r²SCAN run on SrTe2F11 in Ibam, no. 72 finished: electron mass (along b) = 9.8 m_e, electron mass (along a) = 19 m_e
r²SCAN run on LiTaO2 in P6_3/mmc, no. 194 finished: electron mass (in the ab plane) = 2.0 m_e, electron mass (along c) = 4.1 m_e
r²SCAN+rVV10 run on C14H15Br2NO in P-1, no. 2 finished: electron mass (at 23° from a) = 2.5 m_e, electron mass (along [1−10]) = 4.2 m_e
r²SCAN+U run on RbBiCoF6 in P3 finished: electron mass (in the ab plane) = 5.8 m_e, electron mass (along c) = 28 m_e
r²SCAN run on BaU2O7 in I41/amd finished: electron mass (in the ab plane) = 10 m_e
r²SCAN run on KNd(SO4)2·H2O in P2_1/c, no. 14 finished: electron mass (at 7° from a) = 0.73 m_e, electron mass (along b) = 0.77 m_e, electron mass (at 7° from the normal to the ab plane) = 0.88 m_e
r²SCAN run on SrCa3La2Sb2O12 in P1, no. 1 finished: electron mass (at 4° from the normal to the ac plane) = 0.62 m_e, electron mass (at 2° from a) = 0.67 m_e, electron mass (at 4° from c) = 0.69 m_e
r²SCAN run on SrYSe2F in P4/nmm, no. 129 finished: electron mass (in the ab plane) = 0.26 m_e
r²SCAN run on Ba3U2P2O5 in I4/mmm finished: electron mass (in the ab plane) = 2.2 m_e, electron mass (along c) = 9.7 m_e
r²SCAN+rVV10 run on Tl2UGeSe4 in P2/m, no. 10 finished: electron mass (along b) = 3.2 m_e, electron mass (at 6° from c) = 7.3 m_e, electron mass (at 6° from the normal to the bc plane) = 24 m_e
r²SCAN+rVV10 run on Sr2CaP2 in Cmc2_1, no. 36 finished: electron mass (along a) = 0.26 m_e, electron mass (along c) = 0.75 m_e, electron mass (along b) = 0.82 m_e
r²SCAN run on Ba3Ti2S7 in I4/mmm, no. 139 finished: electron mass (in the ab plane) = 0.17 m_e
r²SCAN run on NiGaIO6 in P-31c, no. 163 finished: electron mass (in the ab plane) = 0.39 m_e, electron mass (along c) = 0.45 m_e
r²SCAN run on CaGe2NbO7 in C2, no. 5 finished: electron mass (at 20° from [101]) = 3.7 m_e, electron mass (along b) = 6.0 m_e, electron mass (along [10−1]) = 14 m_e
r²SCAN run on Sr2Rh3O8 in C2/m finished: electron mass (along b) = 3.3 m_e, electron mass (at 8° from the normal to the ab plane) = 5.2 m_e, electron mass (at 8° from a) = 18 m_e
r²SCAN+U run on Mn2InGaO6 in R3, no. 146 finished: electron mass (in the ab plane) = 1.6 m_e, electron mass (along c) = 1.2 m_e
r²SCAN+rVV10 run on trifluorosulfonium tetrafluoroborate ((SF3)(BF4)) in Pnma, no. 62 finished: electron mass (along b) = 3.5 m_e, electron mass (along a) = 11 m_e, electron mass (along c) = 46 m_e
r²SCAN+rVV10 run on Mo2Se3S in P-6m2, no. 187 finished: electron mass (in the ab plane) = 0.41 m_e
r²SCAN run on HgTi(AsO4)2 in C2/m, no. 12 finished: electron mass (along b) = 0.94 m_e, electron mass (at 2° from a) = 1.9 m_e, electron mass (at 2° from the normal to the ab plane) = 40 m_e
r²SCAN+U run on SrHfVO5 in C2/c, no. 15 finished: electron mass (along b) = 2.0 m_e, electron mass (at 2° from a) = 2.0 m_e, electron mass (at 2° from the normal to the ab plane) = 2.7 m_e
r²SCAN run on rubidium superoxide (RbO2) in Immm, no. 71 finished: electron mass (along c) = 1.1 m_e, electron mass (along a) = 2.2 m_e, electron mass (along b) = 4.1 m_e
r²SCAN run on Hf3Ni4Sb2As2 in I-42m finished: electron mass (in the ab plane) = 0.29 m_e, electron mass (along c) = 1.3 m_e
r²SCAN run on Ca2ZnSnO5 in Cmc21 finished: electron mass (along a) = 0.30 m_e, electron mass (along b) = 0.35 m_e, electron mass (along c) = 0.37 m_e
r²SCAN run on Ba3SrRu2O9 in C2/c, no. 15 finished: electron mass (along b) = 2.2 m_e, electron mass (along a) = 3.7 m_e
r²SCAN run on Zn2SnTa2O8 in C2/c, no. 15 finished: electron mass (at 5° from a) = 4.4 m_e, electron mass (along b) = 4.5 m_e, electron mass (at 5° from the normal to the ab plane) = 7.3 m_e
r²SCAN+U+rVV10 run on KLiCoCl4 in P21/m finished: electron mass (along b) = 22 m_e, electron mass (at 2° from a) = 26 m_e
r²SCAN+rVV10 run on C14H18Cl2N6O6 in P-1 finished: electron mass (at 2° from a) = 2.5 m_e, electron mass (at 3° from the normal to the ab plane) = 24 m_e
r²SCAN+rVV10 run on C13H11N3O7 in P21 finished: electron mass (along b) = 4.9 m_e, electron mass (along a) = 20 m_e
r²SCAN run on CsRb2Sn2F7 in C2/m, no. 12 finished: electron mass (at 3° from c) = 0.53 m_e, electron mass (along b) = 0.93 m_e, electron mass (at 3° from the normal to the bc plane) = 1.0 m_e
r²SCAN+rVV10 run on RbAuI2 in R-3m, no. 166 finished: electron mass (in the ab plane) = 0.78 m_e, electron mass (along c) = 0.35 m_e
r²SCAN+U+rVV10 run on K2VI5 in C2, no. 5 finished: electron mass (along b) = 1.9 m_e
r²SCAN run on Ba2O(OH)2 in C2/m, no. 12 finished: electron mass (at 2° from c) = 0.54 m_e, electron mass (along b) = 0.56 m_e, electron mass (at 2° from the normal to the bc plane) = 1.8 m_e